Simulation summary

Within r²SCAN, an O atom (bonded to 2 In and 1 Zn; 3.64 Å from the defect) at interstitial H (charge +1; as a hydroxyl; nearest metals Zn at 2.4 Å, Zn at 2.6 Å, In at 2.7 Å, Ga at 3.0 Å and In at 3.0 Å) in amorphous InGaZnO4 cooled from the melt at 270 K/ps (remark: not checked against measurements; a learned potential made the glass; includes a lasting rearrangement of the glass; without the cell's charged background, about 0.2 eV higher per unit of positive charge; with the core hole its sign may differ) is found to have a ΔEB(O 1s, initial state) with respect to the pristine-film O average of -0.65 eV and an initial-state ΔBE(O 1s) vs. the same atom without the defect of -0.43 eV.